Simulation summary

With PBE+D3(BJ), we obtain for WMoS4 (P-6m2) (+0.5% biaxial strain in the (0001) plane) a lowest optical phonon at the zone centre (negative if imaginary) of 32.30 cm⁻¹, a mean electronic relative permittivity of 12.25 and a long-wavelength refractive index (mean over directions) of 3.500.
With GGA-PBEsol, we obtain for TiTaC2 (R-3m, no. 166) (sheared by +1.8% between the [11-20] and [0001] axes) a density of states within about 0.2 eV of the Fermi level of 0.296 states/eV per atom, a mean Fermi velocity of 6.770 10⁵ m/s, an energy relative to the unstrained cell of 2.381 meV/atom and a shear stress of 4.227 GPa.